We ran HSE06 on r2SCAN geometries on a Zn atom (bonded to 4 O; 3.48 Å from the defect) (the higher in coupling of 2 such) at an O vacancy with one H 2.8 Å away (charge -1; as H on metal; the missing O was bonded to 1 Ga and 2 Zn; the metals nearest to the vacant site are Zn at 1.5 Å, Ga at 1.6 Å, Zn at 1.9 Å, Zn at 3.2 Å and Zn at 3.5 Å) in amorphous Ga-Zn-O with Ga:Zn = 1:5 (remark: such values missed their lab check; a learned potential made the glass; metals trap two of the electrons, and in HSE06 such forms are almost never as stable as charge +1) and found that its ⁶⁷Zn quadrupole coupling C_Q (eQV_zz/h) is 21.0 MHz.
When a Zn atom (bonded to 4 O; 3.93 Å from the defect) at an O vacancy (charge 0; the missing O was bonded to 1 In and 3 Zn; nearest metals Zn at 1.3 Å, Zn at 1.5 Å, Zn at 2.1 Å, In at 2.6 Å and In at 3.4 Å) in amorphous In-Zn-O with In:Zn = 1:5 is calculated with HSE06 on r2SCAN geometries (remark: such values missed their lab check; a learned potential made the glass; includes a lasting rearrangement of the glass), the ⁶⁷Zn quadrupole coupling C_Q (eQV_zz/h) is -12.9 MHz.
When a Zn atom (bonded to 4 O at 1.93 to 2.10 Å) in amorphous In-Zn-O with In:Zn = 1:2 (non-defective cell, melt-quench realization 3) is calculated with r²SCAN (remark: such values missed their lab check; a learned potential made the glass), the ⁶⁷Zn quadrupole coupling C_Q (eQV_zz/h) is 42.8 MHz and the quadrupolar asymmetry is 0.42.